Crystal; Symmetry; System; Method; Remark; Result
monoclinic HfO₂; P2₁/c; Oᵢ defect, charge -1, spin 1/2, about C1 symmetry, nucleus: O with 2 O at 2.03 to 2.30 Å and 3 Hf at 2.10 to 2.35 Å, part of the defect and with the most spin; hybrid DFT (HSE06); this charge is never the stable one; "principal ¹⁷O hyperfine value (smallest in size) 41.7 MHz; principal ¹⁷O hyperfine value (middle in size) 42.6 MHz; principal ¹⁷O hyperfine value (largest in size) -251 MHz; core-polarization part of the isotropic ¹⁷O hyperfine coupling 85.1 MHz"
non-crystalline SiO₂ with 4.1 surface OH groups per square nanometer; -; "reaction O-H* + MoO2Cl2 → O-MoO2Cl* + HCl at a full inhibitor layer of acetic acid (bound by AcOH + OH* → C2H3O2* + H2O; 3.4 per nm²), less one molecule per cell,, 1.45 nm² cell, gas at 10 Pa"; transition-state theory on HSE06-D3(BJ)//r2SCAN+rVV10; "not checked against measurements; one patch of a glass that a learned potential made; the separated products may be too high; the slab has a lower form; with estimated vibrations"; "Arrhenius activation energy of desorption of the gaseous product (400 °C) 0.31 eV; log10 of the rate constant of desorption of the gaseous product in s⁻¹ (400 °C) 13.1"
surface reaction CHCHCHCCHCHO_ads → CHCHCHCCHCO_ads + H_ads on single-crystal Ir(111); -; -; RPBE//rev-vdW-DF2; not checked against measurements; reaction energy (each species adsorbed separately) -0.39 eV
reaction Ru(Me-amd)2* + O* → Ru(Me-amd)* + CH3NC(CH3)(O)NCH3* on Ru(0001); -; Me-amd: N,N'-dimethylacetamidinate; r2SCAN+rVV10//rev-vdW-DF2; this method puts whole depositions too far uphill; reaction energy (each species adsorbed separately) 1.35 eV
gas-phase ligand exchange AlCl3 + Al(N(CH3)2)3 → Al(N(CH3)2)Cl2 + Al(N(CH3)2)2Cl; -; -; ωB97X-D3(BJ); -; "reaction entropy at 298 K and 1 bar 20.6 J/(mol K); zero-point contribution to the reaction enthalpy 2.1 kJ/mol"
SiO2 on Si0.75Ge0.25(110) strained to Si; -; "O atom (bonded to 2 Si at 1.62 Å with an angle of 147°; 1.6 Å from the defect's centre; 1.9 Å into the amorphous SiO2 from the interface) at a Si dangling bond (backed by two O and one Si) (charge 0; spin moment 1 μB; 1.4 Å into the amorphous SiO2 from the interface) in a stack"; hybrid DFT (HSE06); one small model of the interface; intrinsic-atomic-orbital (IAO) charge of O (ground state) -0.90 e
H4 Ti2 Zr1; Fd3̄m; r2SCAN structure; HSE06 + Boltzmann transport with a constant mean free path; "the same calculation in r2SCAN missed its lab check; its Fermi surface is small, so slight doping could change this greatly; this method found a gap on its coarse mesh, which may be false"; ordinary weak-field Hall coefficient at 295 K (negative if electron-like) -7.68 ×10⁻¹⁰ m³/C
electron ionization of gaseous GaCl₃(NH₃) with neutral loss of GaCl₃ to leave NH₃⁺ and 2 free electrons; -; -; r2SCAN-D4//ωB97X-D3(BJ); not checked against measurements; thermochemical threshold energy at 0 K 11.25 eV
β-Si₃N₄(0001) surface with 6.0 NH₂ groups and 6.0 NH groups per nm²; -; etch step (*N)2(*NH)Si(SH) + H2O(g) → (*N)2Si(OH)(SH)···*NH2 (H2O adding across the Si-N back bond (to *NH)), 1.50 nm² cell; HSE06-D3(BJ)//r2SCAN+rVV10; not checked against measurements; "adsorption energy before reaction (negative if bound) -0.40 eV; reaction energy (from the separated reactants to the product) 0.80 eV"
tetragonal (P42/nmc) Hf₀.₅Zr₀.₅O₂:Tm with Tm at a cation-site fraction of 18.8% and compensating V_O at an O-site fraction of 4.69%; -; stress-free, one quasi-random Hf13Zr13Tm6O61 cell; DFT-LDA; "not checked against measurements; nearer to cubic than to tetragonal"; "shortest edge of the pseudocubic cell 5.060 Å; middle edge of the pseudocubic cell 5.064 Å; longest edge of the pseudocubic cell 5.067 Å"
a-InGaZnO₄; -; "In atom (neighbours O at 2.01, 2.07, 2.09 and 2.17 Å; nearest metal Ga at 3.34 Å; 3.97 Å from the defect) at interstitial H (charge 0; as H on metal; nearest metals Zn at 1.8 Å, Zn at 2.7 Å, Ga at 3.0 Å, Ga at 3.3 Å and Ga at 3.3 Å)"; HSE06 on r2SCAN geometries; "a learned potential made the glass; this form is never the stable one in HSE06"; "net s spin on the atom (in its PAW sphere) 0.000 electrons; net p spin on the atom (in its PAW sphere) 0.000 electrons; net d spin on the atom (in its PAW sphere) 0.000 electrons"
SiI₃N(CH₃)₂* → SiI₂N(CH₃)₂* + I* on the Si-terminated Mo₃Si(110) surface; -; -; harmonic transition-state theory on optB88-vdW//rev-vdW-DF2; "the same calculation in rev-vdW-DF2 missed its lab check on barriers; an adsorbate has partly split; DFT didn't follow the whole path"; "log10 of the forward rate constant in s⁻¹ (200 °C) 10.0; log10 of the forward rate constant in s⁻¹ (300 °C) 10.7; log10 of the forward rate constant in s⁻¹ (400 °C) 11.2"
the reaction MoOCl4(g) + 2 HCHO(g) → Mo(s) + CO2(g) + CO(g) + 4 HCl(g); -; -; ωB97M-V with measured sublimation enthalpies; this method missed its lab check; reaction enthalpy at 298 K -1.63 eV
gas-phase ion-pair dissociation e⁻ + TiF₃Cl → TiF₃⁺ + Cl⁻ + e⁻; -; -; CCSD(T)//ωB97X-D3(BJ); "not checked against measurements; some of this molecule's thresholds have a large triples correction"; thermochemical threshold energy at 0 K 9.95 eV
Al2 O3; R3̄c; corundum-type structure, in tension along [2-1-13], other stresses relaxed; DFT (r2SCAN); -; "strain energy (at 10.6% tensile strain) 97.0 meV/atom; strain energy (at 11.2% tensile strain) 105.3 meV/atom; strain energy (at 12.5% tensile strain) 120.6 meV/atom"
amorphous In-Ga-Zn oxide (In:Ga:Zn = 1:3:2); -; "Zn atom (bonded to 4 O; 3.59 Å from the defect) at an O vacancy holding one H (charge -1; as H on metal; the missing O was bonded to 1 In, 1 Ga and 2 Zn; nearest metals Ga at 1.5 Å, Zn at 1.9 Å, Zn at 2.6 Å, In at 2.7 Å and Ga at 3.6 Å)"; DFT (r2SCAN); "such values missed their lab check; a learned potential made the glass; it may ionize in a larger cell; metals trap two of the electrons, and in HSE06 such forms are almost never as stable as charge +1"; "quadrupole coupling C_Q of ⁶⁷Zn 22.7 MHz; field-gradient asymmetry η 0.61"
gaseous tetraethoxozirconium (Zr(OEt)4); -; "O atom (bonded to C and Zr; one of 4 alike), isolated molecule"; r2SCAN ΔSCF on r2SCAN+rVV10 geometries; its lab check passed, but lacked some of these elements; "core-level O 1s binding energy (from the vacuum level, calibrated to one measured line) 536.50 eV; core-level O 1s binding-energy shift (relative to O bonded to 2 H in gaseous H2O) -3.40 eV; initial-state part of the O 1s shift (relative to O bonded to 2 H in gaseous H2O) -0.84 eV; final-state (screening) part of the O 1s shift (relative to O bonded to 2 H in gaseous H2O) -2.56 eV"
hydroxylated monoclinic ZrO2(-111), with 4.5 bridging OH per nm²; -; tetrakis(tert-butoxo)hafnium adsorbed, 1.33 nm² cell, gas at 10 Pa; transition-state theory on optB88-vdW//r2SCAN+rVV10; "not checked against measurements; includes a rearrangement of the surface"; log10 of the equilibrium fractional coverage by the intact molecule, ignoring reactions (250 °C) 0.0
Ru1 Si1; Pm3̄m; hydrogen displaced off-center from the silicon lattice site; LAK + defect scattering theory; "not checked against measurements; may not be converged with the cell's size"; residual resistivity in the dilute limit 7.02 μΩ cm per at.%
gas-phase dissociation CH2NMe2⁺ → NMe2 + CH2⁺; -; parent molecule: dimethylaminomethyl radical; ωB97M-V//ωB97X-D3(BJ); not checked against measurements; dissociation energy at 0 K 8.89 eV
(111) surface of silicon with one H atop every top-layer Si atom; -; "etch step (*Si)2Si(OH)2 + HF(g) → (*Si)SiF(OH)2 + *SiH (HF breaking the Si-Si back bond; once the site has reacted with 1 H2O), 1.15 nm² cell"; RPBE//r2SCAN+rVV10; not checked against measurements; "adsorption energy before reaction (negative if bound) -0.30 eV; reaction energy (from the separated reactants to the product) -0.72 eV"
the gas-phase dissociative ionization e⁻ + SnH3(SH) → SnH2(SH) + H⁺ + 2 e⁻; -; -; B2GP-PLYP-D3(BJ)//ωB97X-D3(BJ); not checked against measurements; thermochemical threshold energy at 0 K 16.59 eV
Ni1 Si2; Fm3̄m; boron atoms randomly occupying silicon lattice sites, 5.8 per 100 lattice sites, or 9% of the Si sites; DFT (PBEsol); -; "root-mean-square displacement of the atoms from their lattice sites 0.07 Å; largest principal strain against the perfect crystal at equal volume (in any cell, uncertain by up to 2 points) 1.0 %"
amorphous In-Ga-Zn-O (In:Ga:Zn = 1:1:4); -; "H atom (neighbours Zn at 1.78 Å (which has 4 O), Zn at 1.79 Å (3 O); nearest O at 2.38 and 2.42 Å) with the most spin in its sphere at interstitial H (charge 0; as H on metal; nearest metals Zn at 1.8 Å, Zn at 1.8 Å, Ga at 3.1 Å, In at 3.1 Å and Zn at 3.2 Å)"; LAK on r2SCAN geometries; "a learned potential made the glass; the structure isn't a minimum in HSE06; this form is never the stable one in HSE06"; net s spin on the atom (in its PAW sphere) 0.176 electrons